First-principles data

We ran r2SCAN+rVV10 on bis(ethylcyclopentadienyl)ruthenium adsorbed on distorted cubic TaN(100), bare (in-plane cell area 1.54 nm²) (remark: a structure isn't fully relaxed; the ideal slab's distortion is peculiar to this cell) and found that its change in the cell's dipole moment on adsorption (positive if its positive end points outward) is 0.57 e Å, its adsorbate-induced work function shift is -0.65 eV, its zero-point correction to the adsorption energy, ΔE$_{ZPE}$ is -0.02 eV and its entropy of adsorption in the harmonic approximation at 250 °C and 1 bar is -184 J/(mol K).
When the reaction C2H3O2* → C2H3O* + O* at a full inhibitor layer of acetic acid (bound by AcOH + OH* → C2H3O2* + H2O; 3.8 per nm²) on disordered RuO$_{2}$ adlayer on Ru(0001) with surface OH coverage of 3.8 per nm² (model of native RuOx on Ru) (in-plane cell area 1.57 nm²) is calculated with transition-state theory on optB88-vdW//r2SCAN+rVV10 (remark: r2SCAN+rVV10 missed its lab check on layers' densities and losses; a lower path may exist; its electronic state is in doubt; one patch of a glass that a learned potential made; with estimated vibrations), the lg(k$_{forward}$/s⁻¹) at 250 °C is -5.2.
When tricarbonyl(2,3-dimethylbutadiene)ruthenium adsorbed on fully H-covered 4H-SiC(0001) with one adatom on each top Si site (in-plane cell area 0.98 nm²) is calculated with transition-state theory on optB88-vdW//r2SCAN+rVV10 (remark: not checked against measurements; on the hexagonally stacked one of this polytype's two terraces), the base-10 logarithm of the rate constant for desorption of the intact molecule in s⁻¹ at 150 °C is 11.6 and the base-10 logarithm of the rate constant for desorption of the intact molecule in s⁻¹ at 250 °C is 12.8.
When the reaction N-H* + Hf(OtBu)4 → N-Hf(OtBu)3* + tBuOH (Hf(OtBu)4 = tetrakis(tert-butoxo)hafnium) on amorphous Si2N2O with 1.7 NH2, 3.4 OH and 3.4 NH per nm² (1.18 nm² cell) is calculated with optB88-vdW//r2SCAN+rVV10 (remark: r2SCAN+rVV10 missed its lab check on barriers; a lower, reacted state exists; crowded by its periodic images; its edge-sharing tetrahedra may be unusually reactive; one patch of a glass that a learned potential made; the slab has a lower form), the E$_{TS}$ − E$_{IS}$, with the adsorbed state as initial state (IS) is 0.66 eV.
When the reaction AlCl3 → AlCl* + Cl* + Cl* at a full inhibitor layer of butanethiol (bound by BuSH → C4H9S* + ½ H2; 5.9 per nm²) on clean Mo(110) (cell footprint 1.54 nm², gas pressure set to 10 Pa) is calculated with transition-state theory on optB88-vdW//r2SCAN+rVV10 (remark: not checked against measurements; from a constrained structure, not a true saddle; the inhibitors move aside, over an unknown barrier; the product can fall back, so it assumes a further step that takes 1 s; the top may be a constrained point on the way into the layer; with estimated vibrations), the log10 of the net rate per site in s⁻¹ at 150 °C, for this reaction in the absence of competing ones is -22.9, the log10 of the net rate per site in s⁻¹ at 250 °C, for this reaction in the absence of competing ones is -18.8 and the log10 of the net rate per site in s⁻¹ at 350 °C, for this reaction in the absence of competing ones is -17.6.
When the reaction MoCl5 → MoCl4* + Cl* at a full inhibitor layer of ethanol (bound by EtOH → C2H5O* + H*; 5.1 per nm²), less one molecule per cell, on pristine C54-TiSi$_{2}$(001) (in-plane cell area 1.57 nm²) is calculated with rev-vdW-DF2//r2SCAN+rVV10 (remark: not checked against measurements; the inhibitors move aside, over an unknown barrier; the slab has a lower form; the top may be a constrained point on the way into the layer), the ΔE‡ relative to the separated reactants is -0.75 eV and the ΔE$_{TS}$ = E$_{TS}$(with inhibitor) − E$_{TS}$(without inhibitor), best site on each surface is 6.05 eV.
We ran r2SCAN+rVV10 on MoF6 adsorbed on a full inhibitor layer of butanethiol (bound by BuSH → C4H9S* + ½ H2; 6.1 per nm²) on clean W(110) (in-plane cell area 1.48 nm²) (remark: not checked against measurements; the adsorbed precursor is ionized, so this holds only at about one per cell) and found that its molecular E$_{ads}$, negative for exothermic adsorption is -1.67 eV.
When the reaction C8H18O3P* + H* → C8H18 + HO3P* at a full inhibitor layer of octylphosphonic acid (bound by OctPO3H2 + NH2* → PC8H18O3* + NH3; 4.3 per nm²) on amorphous Si$_{3}$N$_{4}$ with surface densities of 4.3 NH$_{2}$ and 4.3 NH per nm² (in-plane cell area 1.16 nm²) is calculated with rev-vdW-DF2//r2SCAN+rVV10 (remark: r2SCAN+rVV10 missed its lab check on layers' densities and losses; its edge-sharing tetrahedra may be unusually reactive; one patch of a glass that a learned potential made; the slab has a lower form), the kinetic barrier is 2.78 eV.
When the reaction Co(CO)2* + H2 → Co(CO)(H2)* + CO (with the co-reactant's H-H bond parted) on amorphous Al$_{2}$O$_{3}$ at 7.2 OH·nm⁻² bearing the O-Co(CO)$_{2}$* species left when CoCp(CO)2 reacts with O-H* and gives off C5H6 (in-plane cell area 1.11 nm²) is calculated with HSE06-D3(BJ)//r2SCAN+rVV10 (remark: not checked against measurements; one patch of a glass that a learned potential made; the slab has a lower form), the energy of the separated products relative to the separated reactants is 1.36 eV.
When the reaction [C5H4N]* + Ru(PhEt)(Et-chd) → [C5H4N]Ru(PhEt)* + Et-chd (Ru(PhEt)(Et-chd) = (1-ethyl-1,4-cyclohexadiene)(ethylbenzene)ruthenium) at a full inhibitor layer of pyridine (bound by pyridine → C5H4N* + ½ H2; 4.7 per nm²) on clean Cu(111) (in-plane cell area 1.48 nm²) is calculated with optB88-vdW//r2SCAN+rVV10 (remark: not checked against measurements; a surface atom is drawn up, over an unknown barrier; from a constrained structure, not a true saddle), the ΔE‡ relative to the separated reactants is 2.40 eV and the E$_{TS}$ − E$_{IS}$, with the adsorbed state as initial state (IS) is 3.30 eV.
We ran transition-state theory on rev-vdW-DF2//r2SCAN+rVV10 on the reaction MoO2Cl2 → MoO2Cl* + Cl* at a full inhibitor layer of butanethiol (bound by BuSH + F* → C4H9S* + HF; 4.2 per nm²) on amorphous HfO2 with 6.7 F per nm² (1.19 nm² cell, gas at 10 Pa) (remark: not checked against measurements; from a constrained structure, not a true saddle; one patch of a glass that a learned potential made; the slab has a lower form; with estimated vibrations) and found that its log10 k$_{fwd}$ (k$_{fwd}$ in s⁻¹, adsorbed reactant) at 400 °C is 2.8.
We ran rev-vdW-DF2//r2SCAN+rVV10 on the reaction Ru(C6H6)* + H2 → Ru(H2)* + C6H6 (with the co-reactant's H-H bond parted) on hydroxylated monoclinic ZrO2(-111), with 4.5 bridging OH per nm², carrying the product of Ru(C6H6)(chd) → Ru(C6H6)* + chd (in-plane cell area 1.33 nm²) (remark: not checked against measurements) and found that its energy of the separated products relative to the separated reactants is 1.48 eV.
When the reaction [C4H12NSi]* + RuCpEt(CO)2 → [C4H12NSi]Ru(C5H5)Et(CO)* + CO (RuCpEt(CO)2 = dicarbonyl(cyclopentadienyl)(ethyl)ruthenium) at a full inhibitor layer of bis(dimethylamino)dimethylsilane (bound by SiMe2(NMe2)2 + H* → SiC4H12N* + C2H7N; 2.1 per nm²), less one molecule per cell, on amorphous SiO2 with 4.1 OH per nm² (1.45 nm² cell, gas at 10 Pa) is calculated with transition-state theory on rev-vdW-DF2//r2SCAN+rVV10 (remark: not checked against measurements; an unconfirmed saddle; one patch of a glass that a learned potential made; the reference layer relaxed to a lower form; the slab has a lower form; with estimated vibrations), the log10 k$_{fwd}$ (k$_{fwd}$ in s⁻¹, adsorbed reactant) at 250 °C is -11.8.
We ran transition-state theory on HSE06-D3(BJ)//r2SCAN+rVV10 on tetrakis(ethylmethylamido)hafnium adsorbed on 2×1 reconstruction of Si(100) with one NH$_{2}$ and one H coadsorbed on each dimer and NH$_{2}$ at the same end of every dimer in a row (in-plane cell area 1.18 nm²) (remark: not checked against measurements; crowded by its periodic images) and found that its k$_{B}$ T² d ln k$_{des}$/dT for molecular desorption at 250 °C is 0.94 eV, its base-10 logarithm of the rate constant for desorption of the intact molecule in s⁻¹ at 150 °C is 10.0 and its base-10 logarithm of the rate constant for desorption of the intact molecule in s⁻¹ at 250 °C is 12.1.
We ran transition-state theory on r2SCAN+rVV10 on tetrakis(dimethylamido)hafnium adsorbed on a full inhibitor layer of (dimethylamino)trimethylsilane (bound by SiMe3(NMe2) → SiC3H9* + C2H6N*; 1.1 per nm²) on O-precovered Ru(0001) (θ = 0.25 ML, hcp hollows, 2×2 structure) (cell footprint 1.76 nm², gas pressure set to 10 Pa) (remark: not checked against measurements; with estimated vibrations) and found that its base-10 logarithm of the equilibrium fractional coverage of the intact adsorbate at 250 °C, without reactions is -6.2.
We ran transition-state theory on r2SCAN+rVV10 (no better than guessing on published processes) on the initial uptake of SiCl4 with no inhibitor on Cl:Si$_{0.5}$Ge$_{0.5}$(100)-2×1 (one Cl per dimer atom) vs a-SiO$_{2}$ (4.1 OH nm⁻²) (precursor pressure of 10 Pa) (remark: this method missed its lab check on sticking probabilities; first steps on ideal surfaces, not a film's selectivity; one patch of a glass that a learned potential made; the limits are for a further step that takes 1 s or no time; the reference surface relaxed to a lower form; the slab has a lower form; this approach missed its lab check on selectivity) and found that its lower bound on log₁₀ of the uptake rate on Cl-passivated SiGe relative to that on SiO$_{2}$ (T = 400 °C) is -19.0, its lower bound on log₁₀ of the uptake rate on Cl-passivated SiGe relative to that on SiO$_{2}$ (T = 500 °C) is -18.1, its lower bound on log₁₀ of the uptake rate on Cl-passivated SiGe relative to that on SiO$_{2}$ (T = 600 °C) is -17.5, its log10 uptake rate ratio (Cl-terminated SiGe over SiO$_{2}$, 400 °C, upper bound) is -16.8, its log10 uptake rate ratio (Cl-terminated SiGe over SiO$_{2}$, 500 °C, upper bound) is -14.4 and its log10 uptake rate ratio (Cl-terminated SiGe over SiO$_{2}$, 600 °C, upper bound) is -12.7.
When the reaction N-H* + Hf(OtBu)4 → N-Hf(OtBu)3* + tBuOH (Hf(OtBu)4 = tetrakis(tert-butoxo)hafnium) on (111)-oriented TiN terminated by a full monolayer of NH instead of the next plane of nitrogen (in-plane cell area 1.47 nm²) is calculated with optB88-vdW//r2SCAN+rVV10 (remark: not checked against measurements), the energy of the separated products relative to the separated reactants is -0.67 eV.
We ran r2SCAN+rVV10 on the reaction MoCl5 → MoCl3* + Cl* + Cl* (in which further bonds part too) on hydroxylated (0001) face of hexagonal wurtzite ZnO with OH in bridging positions at 5.6 groups per nm² (in-plane cell area 1.08 nm²) (remark: this method missed its lab check on barriers; a lower path may exist; other bonds change too; the polar slab has an unscreened field) and found that its ΔE‡ relative to the separated reactants is -4.28 eV.
We ran transition-state theory on optB88-vdW//r2SCAN+rVV10 on the reaction C4H9S* → C4H9* + S* at a full inhibitor layer of butanethiol (bound by BuSH → C4H9S* + ½ H2; 6.5 per nm²) on clean NiAl(110) (in-plane cell area 0.92 nm²) (remark: r2SCAN+rVV10 missed its lab check on layers' densities and losses; with estimated vibrations) and found that its Arrhenius E$_{a}$ of the forward reaction at 250 °C is 0.92 eV, its lg(k$_{forward}$/s⁻¹) at 250 °C is 4.2 and its base-10 logarithm of the per-site forward rate in s⁻¹ at 250 °C, assuming no reverse reaction is 4.2.
We ran r2SCAN+rVV10 on the reaction O-H* + RuCp2 → O-Ru(C5H5)* + CpH (RuCp2 = bis(cyclopentadienyl)ruthenium) on amorphous InGaZnO$_{4}$ surface with an OH density of 6.9 nm⁻² (in-plane cell area 1.16 nm²) (remark: one patch of a glass that a learned potential made; the slab has a lower form) and found that its Bader atomic charge of the H atom taking part in the reaction, at the transition state is 0.22 e and its Bader atomic charge of the Ru atom taking part in the reaction, at the transition state is 0.79 e.
When dicarbonyl(cyclopentadienyl)cobalt adsorbed on a full inhibitor layer of (dimethylamino)trimethylsilane (bound by SiMe3(NMe2) → SiC5H14N* + ½ H2; 2.0 per nm²), less one molecule per cell, on clean Co(0001) (in-plane cell area 1.47 nm²) is calculated with r2SCAN+rVV10, the d(C_ads–Co_surf), shortest is 1.98 angstrom, the elevation of the precursor's Co above the highest non-hydrogen atom of the undisturbed layer is -3.0 angstrom and the total Bader charge of the adsorbed molecule is -1.30 e.
We ran transition-state theory on HSE06-D3(BJ)//r2SCAN+rVV10 on the reaction Ge-H* + MoF6 → Ge-F* + MoHF5 on H-terminated Si$_{0.5}$Ge$_{0.5}$(100)-(2×1) (one H per dimer atom) (cell footprint 1.22 nm², gas pressure set to 10 Pa) (remark: r2SCAN+rVV10 missed its lab check on sticking probabilities; a higher saddle may lie on the way; an electron probably moves on adsorption; its electronic state is in doubt; one random arrangement of the alloy; the path was followed in a higher electronic state; with estimated vibrations) and found that its log10 k$_{fwd}$ (k$_{fwd}$ in s⁻¹, adsorbed reactant) at 250 °C is 2.0.
When the reaction HfCl4 → HfCl3* + Cl* at a full inhibitor layer of butanethiol (bound by BuSH + OH* → C4H9S* + H2O; 5.8 per nm²), less one molecule per cell, on OH-terminated hexagonal La$_{2}$O$_{3}$(0001) at a coverage of 10.0 OH nm⁻² (in-plane cell area 1.20 nm²) is calculated with ωB97M-V//r2SCAN+rVV10 (remark: not checked against measurements; other bonds change too; the inhibitors move aside, over an unknown barrier; the slab has a lower form; the surface has many forms, and lower ones may exist; the top may be a constrained point on the way into the layer), the ΔE‡ relative to the separated reactants is -0.40 eV and the ΔE$_{TS}$ = E$_{TS}$(with inhibitor) − E$_{TS}$(without inhibitor), best site on each surface is 2.88 eV.
When the reaction [C2H5O]* + MoO2Cl2 → Cl* + [C2H5O]MoO2Cl at a full inhibitor layer of ethanol (bound by EtOH + OH* → C2H5O* + H2O; 3.4 per nm²) on amorphous MoO3 with 4.1 OH per nm² (a model of molybdenum's native oxide) (1.46 nm² cell) is calculated with HSE06-D3(BJ)//r2SCAN+rVV10 (remark: not checked against measurements; one patch of a glass that a learned potential made), the reaction energy with the products still adsorbed, referenced to the separated reactants is -0.48 eV and the energy of the separated products relative to the separated reactants is 0.22 eV.